Q: What does HSE06 give for sulfur replacing phosphorus in cubic GaP (remark: a less sure level; this method missed its lab check)?
A: The charge-state transition level (1+/0) referenced to the VBM is 2.18 eV and the charge-state transition level (1+/0) under the CBM is 0.08 eV.
Measurements on GaP (zincblende, F-43m) find a defect level below the conduction band of 104.1 meV (for S, donor, on P site) and a defect level below the conduction band of 0.104 eV (for S, donor).

Task: estimate the r2SCAN with HSE06 band edges + a polaron self-interaction correction result for interstitial magnesium in tetragonal PbTiO3 (remark: a lower state may be missing; the host's gap is unsure).
Answer: charge-state transition level (2+/1+) referenced to the VBM 2.83 eV and charge-state transition level (2+/1+) under the CBM 0.22 eV

Task: estimate the DD-r2SCAN result for magnesium replacing tin in rutile SnO2 (lowest formation energy configuration for each q) (remark: not checked against measurements).
Answer: charge-state transition level (0/1−) referenced to the VBM 1.61 eV, ∂(ε(0/-1) − E_VBM)/∂P -3 meV/GPa and d(EC − ET)/dp, 0/-1 level 57 meV/GPa

Task: estimate the HISS result for an oxygen vacancy in InGaZnO4 (P2/m) (ordered cation arrangement, at the O site with 3 In and 1 Zn nearest neighbours, mean distance 2.12 Å, net magnetization 0 μB in charge state +2 and 1 μB in charge state +1, metastable structure in charge state +2) (remark: one charge is never the lowest (negative U); this method missed its lab check).
Answer: charge-state transition level (2+/1+) referenced to the VBM 3.32 eV and charge-state transition level (2+/1+) under the CBM 0.72 eV

Q: What does r2SCAN with HSE06 band edges give for interstitial copper in bixbyite Sc2O3 (remark: a lower state may be missing; the guest may have taken a host atom's site; a charge may not be stable; less sure for a partly filled d or f shell; the host's gap may be too narrow)?
A: The charge-state transition level (1+/1−) referenced to the VBM is 4.70 eV and the charge-state transition level (1+/1−) under the CBM is 0.99 eV.

Task: estimate the r2SCAN+rVV10 with spin–orbit coupling result for indium atom replacing molybdenum in a free-standing 2H-MoSe2 monolayer (remark: such values missed their lab check).
Answer: charge-state transition level (1−/2−) referenced to the VBM 1.70 eV, charge-state transition level (1−/2−) under the CBM -0.24 eV and vacuum-aligned ε(-1/-2) -3.78 eV

Task: estimate the rev-vdW-DF2 result for the Mn_Mo-V_Te defect pair in a free-standing 2H-MoTe2 monolayer (remark: such values missed their lab check).
Answer: charge-state transition level (1+/0) referenced to the VBM 0.02 eV, charge-state transition level (1+/0) under the CBM 1.09 eV, vacuum-aligned ε(+1/0) -5.06 eV, charge-state transition level (0/1−) referenced to the VBM 0.60 eV, charge-state transition level (0/1−) under the CBM 0.51 eV and vacuum-aligned ε(0/-1) -4.48 eV

Q: What does r2SCAN give for nickel replacing silicon in 4H-SiC (lowest formation energy configuration for each q) (remark: not checked against measurements)?
A: The charge-state transition level (1−/2−) referenced to the VBM is 2.14 eV, the ∂(ε(-1/-2) − E_VBM)/∂P is 8 meV/GPa and the d(EC − ET)/dp, -1/-2 level is -6 meV/GPa.

Q: What does G0W0 from r2SCAN + r2SCAN relaxation energies give for titanium replacing aluminum in Al7BN8 (Cm) (ordered alloy, Wyckoff position 4b, coordinated by 4 N at an average distance of 1.90 Å) (remark: less sure for a partly filled d or f shell; a charge may not be stable; the carriers may be the host's own; the host's gap may be too narrow; not converged with the cell's size; not checked against measurements)?
A: The charge-state transition level (1−/2−) referenced to the VBM is 5.16 eV.

Q: What does r2SCAN with HSE06 band edges + a polaron self-interaction correction give for boron replacing aluminum in wurtzite AlN (remark: may be too deep; the host's gap may be too narrow)?
A: The charge-state transition level (1+/0) referenced to the VBM is 0.14 eV and the charge-state transition level (1+/0) under the CBM is 5.46 eV.

Q: What does r2SCAN+rVV10 give for Bi adsorbed on free-standing monolayer 1T-PtSe2 (remark: such values missed their lab check)?
A: The charge-state transition level (1+/0) referenced to the VBM is 0.30 eV, the charge-state transition level (1+/0) under the CBM is 1.27 eV, the vacuum-aligned ε(+1/0) is -5.65 eV, the charge-state transition level (0/1−) referenced to the VBM is 1.04 eV, the charge-state transition level (0/1−) under the CBM is 0.53 eV and the vacuum-aligned ε(0/-1) is -4.91 eV.

Task: estimate the r2SCAN+rVV10 with HSE06 band edges result for strontium replacing boron in hexagonal BN (remark: the host's gap may be too narrow; this method missed its lab check).
Answer: charge-state transition level (1+/0) referenced to the VBM 1.55 eV, charge-state transition level (1+/0) under the CBM 3.96 eV, charge-state transition level (0/1−) referenced to the VBM 2.43 eV and charge-state transition level (0/1−) under the CBM 3.09 eV

Task: estimate the HSE06 + a hydrogenic model with r2SCAN's band mass result for interstitial Al in anatase TiO2 (I41/amd) (remark: a lower state may be missing; the host's gap is unsure; this method missed its lab check).
Answer: charge-state transition level (3+/2+) referenced to the VBM 3.64 eV, charge-state transition level (3+/2+) under the CBM 0.04 eV, charge-state transition level (2+/1+) referenced to the VBM 3.67 eV, charge-state transition level (2+/1+) under the CBM 0.02 eV, charge-state transition level (1+/0) referenced to the VBM 3.68 eV and charge-state transition level (1+/0) under the CBM 0.00 eV

Task: estimate the r2SCAN result for an extra sodium atom in porous organosilicate glass (SiCOH) with a 2:3 methyl-to-Si ratio (average of the lowest-energy sites of the cells) (remark: not checked against measurements; the glass is a bond-switching model).
Answer: charge-state transition level (1+/0) referenced to the VBM 5.21 eV

Q: What does HSE06 + a hydrogenic model with r2SCAN's band mass give for interstitial zinc in alpha-SnO (remark: an unsure finite-size correction; a lower state may be missing; this method missed its lab check)?
A: The charge-state transition level (2+/1+) referenced to the VBM is 0.30 eV, the charge-state transition level (2+/1+) under the CBM is 0.04 eV, the charge-state transition level (1+/0) referenced to the VBM is 0.33 eV and the charge-state transition level (1+/0) under the CBM is 0.01 eV.

Q: What does DD-RSH-CAM give for erbium replacing tungsten in 2H-WSe2 (P6_3/mmc) (remark: a charge may not be stable; this method missed its lab check; 4f levels left out)?
A: The charge-state transition level (2−/3−) referenced to the VBM is 1.40 eV and the charge-state transition level (2−/3−) under the CBM is 0.11 eV.

Task: estimate the G0W0 from r2SCAN + r2SCAN relaxation energies result for interstitial Ru in bixbyite In2O3 (Ia-3) (remark: a lower state may be missing; less sure for a partly filled d or f shell; an unsure finite-size correction; the host's gap may be too narrow; a doubtful quasiparticle; not converged with the cell's size; not checked against measurements).
Answer: charge-state transition level (3+/2+) referenced to the VBM 1.64 eV

Q: What does r2SCAN+rVV10 with spin–orbit coupling give for Se-doped Janus 2H-WSSe monolayer, Se on the W sublattice, free-standing (remark: such values missed their lab check)?
A: The charge-state transition level (1+/0) referenced to the VBM is -0.09 eV, the charge-state transition level (1+/0) under the CBM is 1.67 eV, the vacuum-aligned ε(+1/0) is -5.51 eV, the charge-state transition level (0/1−) referenced to the VBM is 1.08 eV, the charge-state transition level (0/1−) under the CBM is 0.50 eV and the vacuum-aligned ε(0/-1) is -4.35 eV.

Q: What does HSE06 give for chlorine ad-atom on a free-standing GaS sheet one layer thick (remark: such values missed their lab check)?
A: The charge-state transition level (1+/0) referenced to the VBM is 1.44 eV, the charge-state transition level (1+/0) under the CBM is 1.80 eV, the vacuum-aligned ε(+1/0) is -5.34 eV, the charge-state transition level (0/1−) referenced to the VBM is 1.96 eV, the charge-state transition level (0/1−) under the CBM is 1.27 eV and the vacuum-aligned ε(0/-1) is -4.81 eV.

Q: What does HISS give for gold replacing hafnium in monoclinic HfO2 (P2_1/c) (μ_tot(q = +1) = 0 μB, μ_tot(q = 0) = 1 μB, q = 0 in a metastable atomic configuration) (remark: one charge is never the lowest (negative U); this method missed its lab check)?
A: The charge-state transition level (1+/0) referenced to the VBM is 2.12 eV and the charge-state transition level (1+/0) under the CBM is 4.45 eV.

Task: estimate the DD-r2SCAN result for an aluminum substitutional paired with a boron substitutional in diamond cubic Si (lowest formation energy configuration for each q).
Answer: charge-state transition level (0/1−) referenced to the VBM 0.10 eV, ∂(ε(0/-1) − E_VBM)/∂P -5 meV/GPa and d(EC − ET)/dp, 0/-1 level -12 meV/GPa

Task: estimate the HSE06 result for vanadium (V, which isn't a vacancy) on Zr's site in ZrO2 (P42/nmc) (remark: not converged with the cell's size; less sure for a partly filled d or f shell; a charge may not be stable; the host's gap may be too narrow; this method missed its lab check).
Answer: charge-state transition level (2−/3−) referenced to the VBM 5.56 eV and charge-state transition level (2−/3−) under the CBM 0.18 eV

Task: estimate the DD-RSH-CAM result for interstitial Al in α-quartz GeO2 (P3121) (remark: a lower state may be missing; the host's gap may be too wide; this method missed its lab check).
Answer: charge-state transition level (3+/1+) referenced to the VBM 4.69 eV and charge-state transition level (3+/1+) under the CBM 3.98 eV

Task: estimate the HSE06 result for one N atom replacing one O atom in amorphous In-Ga-Zn oxide (In:Ga:Zn atomic ratio 1:1:2) (at an O site with original bond lengths of 1.92 and 1.95 Å (Zn–O) and 2.11 Å (In–O)) (remark: a learned potential made the glass; not checked against measurements, and a related check on crystals missed; one site in one model; includes a lasting rearrangement of the glass).
Answer: charge-state transition level (1+/1−) referenced to the VBM 2.01 eV

Task: estimate the DD-r2SCAN result for interstitial carbon in beta-Si3N4 (P6_3/m) (μ_tot(q = +1) = 1 μB, μ_tot(q = 0) = 2 μB, q = +1 in a metastable atomic configuration).
Answer: charge-state transition level (1+/0) referenced to the VBM 1.47 eV and charge-state transition level (1+/0) under the CBM 5.48 eV

Q: What does rev-vdW-DF2 give for an adatom of Hf on free-standing monolayer 2H-MoS2 (remark: the same atoms are lower as another defect; such values missed their lab check)?
A: The charge-state transition level (0/1−) referenced to the VBM is 2.01 eV, the charge-state transition level (0/1−) under the CBM is -0.28 eV and the vacuum-aligned ε(0/-1) is -4.15 eV.

Q: What does DD-RSH-CAM give for Rh on Si's site in Si2ON2 (Cmc21) (remark: less sure for a partly filled d or f shell; the carriers may be the host's own; a charge may not be stable; the host's gap may be too wide)?
A: The charge-state transition level (3+/1+) referenced to the VBM is 0.34 eV and the charge-state transition level (3+/1+) under the CBM is 7.77 eV.

Q: What does HSE06 give for chromium replacing aluminum in alpha-Al2O3 (remark: less sure for a partly filled d or f shell; the host's gap may be too narrow; this method missed its lab check)?
A: The charge-state transition level (1+/0) referenced to the VBM is 1.49 eV, the charge-state transition level (1+/0) under the CBM is 6.62 eV, the charge-state transition level (0/1−) referenced to the VBM is 5.92 eV, the charge-state transition level (0/1−) under the CBM is 2.19 eV, the charge-state transition level (1−/2−) referenced to the VBM is 7.78 eV and the charge-state transition level (1−/2−) under the CBM is 0.33 eV.

Q: What does HSE06 + a hydrogenic model with r2SCAN's band mass give for interstitial aluminum in tetragonal BaTiO3 (remark: the perfect host is probably unstable at 0 K; a lower state may be missing; the host's gap is unsure; this method missed its lab check)?
A: The charge-state transition level (3+/2+) referenced to the VBM is 3.37 eV, the charge-state transition level (3+/2+) under the CBM is 0.00 eV, the charge-state transition level (2+/1+) referenced to the VBM is 3.37 eV, the charge-state transition level (2+/1+) under the CBM is 0.00 eV, the charge-state transition level (1+/0) referenced to the VBM is 3.37 eV and the charge-state transition level (1+/0) under the CBM is 0.00 eV.

Q: What does r2SCAN give for antimony replacing nitrogen in wurtzite GaN (lowest formation energy configuration for each q) (remark: the spin is unsure; not checked against measurements)?
A: The charge-state transition level (2+/1+) referenced to the VBM is 0.18 eV, the ∂(ε(+2/+1) − E_VBM)/∂P is -1 meV/GPa and the d(EC − ET)/dp, +2/+1 level is 36 meV/GPa.

Q: What does HSE06 give for Si on P's site in In4AsP3 (P-43m) (an ordered alloy) (remark: not converged with the cell's size; not checked against measurements)?
A: The charge-state transition level (0/1−) referenced to the VBM is 0.07 eV and the charge-state transition level (0/1−) under the CBM is 1.07 eV.

Q: What does HSE06 give for N on Cl's site in free-standing monolayer ZrNCl (β) (remark: such values missed their lab check)?
A: The charge-state transition level (2+/1+) referenced to the VBM is 0.29 eV, the charge-state transition level (2+/1+) under the CBM is 2.60 eV, the vacuum-aligned ε(+2/+1) is -7.14 eV, the charge-state transition level (1+/0) referenced to the VBM is 1.43 eV, the charge-state transition level (1+/0) under the CBM is 1.46 eV and the vacuum-aligned ε(+1/0) is -6.00 eV.